{"formula": "Y4PdPtN4", "sg": "Cmmm", "xc": "PET-OMat-S (machine-learned potential)", "Hill shear modulus [GPa]": 81.02, "modulus of elasticity (Hill average) [GPa]": 205.0, "ν (Hill average)": 0.265, "speed of sound (longitudinal, polycrystalline) [km/s]": 5.700, "transverse sound velocity vt of the polycrystalline aggregate [km/s]": 3.222, "elastic-constant Debye temperature TD [K]": 430.9}
{"formula": "Ca2IrO4", "sg": "P4/mmm", "xc": "DFT-PBEsol", "ΔHf [eV/atom]": -1.95}
{"formula": "Sr2Au2AsSb", "sg": "P-6m2", "xc": "DFT-PBEsol", "average volume per atom [Å^3/atom]": 25.7}
{"formula": "In3Ag2Co2Sb3", "sg": "P3m1", "xc": "HSE12s", "electronic DOS in a window of about ±0.2 eV centered on the Fermi energy [states/eV per atom]": 0.356}
{"formula": "TiP2O6F2", "sg": "P-3", "xc": "SevenNet-l3i5+D3(BJ) (machine-learned potential)", "ΔHf [eV/atom]": -2.60}
{"formula": "CsScTe2", "sg": "P6_3/mmc", "case": "with the lattice vectors of RbScTe2", "xc": "DFT-r2SCAN", "electron effective mass [m_0]": 0.57}
{"formula": "RuSi", "sg": "Fm-3m", "xc": "TM", "average volume per atom [Å^3/atom]": 14.2}
{"formula": "MgPt2", "sg": "Fd-3m", "xc": "DFT-r2SCAN", "electronic DOS in a window of about ±0.2 eV centered on the Fermi energy [states/eV per atom]": 0.640}